First-principles data

ScRhPdPt [No. 47] / r²SCAN / DOS at EF with SOC: 1.00 per eV per atom
Cs₅IBr₄ [No. 139] / r2SCAN shifted to the HSE06 gap with spin–orbit coupling / threshold energy for direct absorption of 1 per micrometer: 5.06 eV / calculated onset energy in excess of the band gap Eg: 0.41 eV / threshold energy for direct absorption of 10 per micrometer: 5.78 eV / α_direct at λ = 589 nm: 0.00 per μm / ideal PCE at 0.5 μm absorber thickness (direct transitions only): 0.0 %